First-principles data

tetragonal Ba₂Mn₃CoAs₄ (P4₂/mcm, No. 132) by r2SCAN meta-GGA => calculated density 5.82 g/cm3, signed distance to the hull of all other phases (positive above) 51 meV/atom, atomization energy per atom 3.85 eV per atom
monoclinic KCo₂O₃ (P2₁, No. 4) by r²SCAN+U+rVV10 => calculated density 4.10 g/cm3
monoclinic Mn₂AgAsSe (Cm, No. 8) by r²SCAN+rVV10 => calculated density 5.70 g/cm3, signed distance to the hull of all other phases (positive above) 145 meV/atom, atomization energy per atom 3.58 eV per atom
orthorhombic Ta₄AlB₄ (Immm, No. 71), treated as non-magnetic by r2SCAN meta-GGA => calculated density 12.61 g/cm3, atomization energy per atom 7.36 eV per atom, DOS at EF 0.63 per eV per atom
ZrO2 (I4/mmm) by DFT (PBE) => calculated density 6.86 g/cm3, signed distance to the hull of all other phases (positive above) 902 meV/atom, atomization energy per atom 6.67 eV per atom, DOS at EF 0.31 per eV per atom; vs expt.: ZrO2 (monoclinic, P21/c): density 5.73 g/cm³, cohesive energy 7.562 eV per atom (0 K)
orthorhombic K₃AuSi₄ (Pmmn, No. 59) by DFT (PBE) => calculated density 2.96 g/cm3, signed distance to the hull of all other phases (positive above) -38 meV/atom, atomization energy per atom 3.16 eV per atom
MAX-phase Nb₂GeC by r2SCAN meta-GGA => calculated density 7.82 g/cm3, signed distance to the hull of all other phases (positive above) -13 meV/atom, atomization energy per atom 6.69 eV per atom, DOS at EF 0.33 per eV per atom; vs expt.: density 7.7 g/cm³ (theoretical density from lattice parameters)
tetragonal YMnSi (P4/nmm, No. 129) by r²SCAN+rVV10 => calculated density 4.98 g/cm3, signed distance to the hull of all other phases (positive above) -21 meV/atom, atomization energy per atom 4.89 eV per atom, DOS at EF 0.39 per eV per atom
orthorhombic Cs₂CoVCl₆ (Pmma, No. 51) by r²SCAN+U+rVV10 => calculated density 3.67 g/cm3, signed distance to the hull of all other phases (positive above) 0 meV/atom
orthorhombic Fe₂MnSb (Cmcm, No. 63) by r2SCAN meta-GGA => calculated density 7.44 g/cm3, signed distance to the hull of all other phases (positive above) 79 meV/atom, atomization energy per atom 3.81 eV per atom, DOS at EF 0.54 per eV per atom
monoclinic RbSnAsSe₃ (Cm, No. 8) by r²SCAN+rVV10 => calculated density 4.49 g/cm3, signed distance to the hull of all other phases (positive above) 87 meV/atom, atomization energy per atom 3.17 eV per atom
Cs3CrF5 (P4/mbm) by r²SCAN+U => calculated density 4.60 g/cm3, signed distance to the hull of all other phases (positive above) 41 meV/atom
orthorhombic NiBi₂ (Pbcm, No. 57) by r²SCAN+rVV10 => calculated density 11.00 g/cm3, signed distance to the hull of all other phases (positive above) 46 meV/atom, atomization energy per atom 3.29 eV per atom, DOS at EF 0.47 per eV per atom
BaZrN2 (P4/nmm) by r2SCAN meta-GGA => calculated density 5.83 g/cm3, signed distance to the hull of all other phases (positive above) -136 meV/atom, atomization energy per atom 5.86 eV per atom
monoclinic Y₅Co₂ (C2/c, No. 15) by DFT (PBE) => calculated density 5.32 g/cm3, signed distance to the hull of all other phases (positive above) -5 meV/atom, atomization energy per atom 4.58 eV per atom, DOS at EF 1.28 per eV per atom
Zr4CoP (I422) by r2SCAN meta-GGA => calculated density 6.80 g/cm3, atomization energy per atom 5.83 eV per atom, DOS at EF 1.041 per eV per atom
rhombohedral ZnCo₄S₅ (R3m, No. 160) by r²SCAN+rVV10 => calculated density 4.23 g/cm3
hexagonal Ti₂CP (P6₃/mmc, No. 194) by DFT (PBE) => calculated density 4.56 g/cm3, signed distance to the hull of all other phases (positive above) 4 meV/atom, atomization energy per atom 6.49 eV per atom, DOS at EF 0.68 per eV per atom
HfNiIr2 (P4/mmm) by r2SCAN meta-GGA => calculated density 17.75 g/cm3, signed distance to the hull of all other phases (positive above) 12 meV/atom, atomization energy per atom 7.04 eV per atom, DOS at EF 0.64 per eV per atom
tetragonal Li₂CaSiO₄ (I4̄2m, No. 121) by DFT (PBEsol) => calculated density 2.98 g/cm3
Mg(OH)2·H2O (C2) by rev-vdW-DF2 => calculated density 1.94 g/cm3, signed distance to the hull of all other phases (positive above) 44 meV/atom
spinel FeInCrS₄ by r2SCAN meta-GGA => calculated density 4.26 g/cm3, signed distance to the hull of all other phases (positive above) 28 meV/atom, atomization energy per atom 3.98 eV per atom
orthorhombic HgMnSnSe₄ (P222, No. 16) by r2SCAN meta-GGA => calculated density 5.73 g/cm3, signed distance to the hull of all other phases (positive above) 27 meV/atom, atomization energy per atom 2.94 eV per atom
monoclinic Na₂CrMn₃P₃ (C2/c, No. 15) by r2SCAN meta-GGA => calculated density 3.71 g/cm3, signed distance to the hull of all other phases (positive above) 34 meV/atom, atomization energy per atom 3.43 eV per atom
orthorhombic Rb₂NiO₃ (Cmcm, No. 63) by r²SCAN+rVV10 => calculated density 4.04 g/cm3, atomization energy per atom 3.71 eV per atom
rhombohedral HgSnF₆ (R3̄, No. 148) by r2SCAN meta-GGA => calculated density 5.91 g/cm3, signed distance to the hull of all other phases (positive above) -32 meV/atom, atomization energy per atom 3.42 eV per atom
orthorhombic Na₂FeO₄ (Cmcm, No. 63) by r²SCAN+U => calculated density 2.94 g/cm3, signed distance to the hull of all other phases (positive above) 125 meV/atom
monoclinic NiFe₂F₆ (C2/m, No. 12) by r²SCAN+U => calculated density 4.24 g/cm3
rhombohedral Li₂Co₃FeO₈ (R3̄m, No. 166) by r2SCAN meta-GGA => calculated density 4.93 g/cm3, signed distance to the hull of all other phases (positive above) 6 meV/atom, atomization energy per atom 4.78 eV per atom, DOS at EF 0.15 per eV per atom
tetragonal CsMnSb (P4/nmm, No. 129) by r2SCAN meta-GGA => calculated density 4.98 g/cm3, signed distance to the hull of all other phases (positive above) -113 meV/atom, atomization energy per atom 2.69 eV per atom
cubic Ti₃Ga (Pm3̄n, No. 223) by DFT (PBE) => calculated density 5.42 g/cm3, signed distance to the hull of all other phases (positive above) 9 meV/atom, atomization energy per atom 4.93 eV per atom, DOS at EF 1.24 per eV per atom
cubic Sm₂RhPd₃In₂ (Pn3̄m, No. 224) by DFT (PBE) => calculated density 9.84 g/cm3, signed distance to the hull of all other phases (positive above) 45 meV/atom, DOS at EF 0.65 per eV per atom